First-principles data

Within PBE, neutral Ti_Si (site 2 of 2) in TiSi3O8 (C2/m, no. 12) (36-atom host supercell) is found to have a calculated widest gap near the Fermi level of 1.408 eV and a calculated gap between filled and empty levels of 1.408 eV.

Neutral v_N (next to 4 Hf and 2 Ti) in HfTiN (Cmmm, no. 65) (24-atom supercell, elemental reference states) was studied in WC (remark: doubtful: it includes the strain energy of another functional's geometry), where its defect formation energy equals 4.97 eV.